Calculated properties

parallel bilayer of Bi2SeTe2 midway between AbCaB CaBcA and AbCaB AbCaB stacking, anion positions in capital letters, lowest atomic plane first | r2SCAN+rVV10 (remark: not checked against measurements) | energy relative to AbCaB CaBcA stacking: 32.38 meV per unit cell | interlayer gap Δz between the interfacial atomic planes: 3.344 Å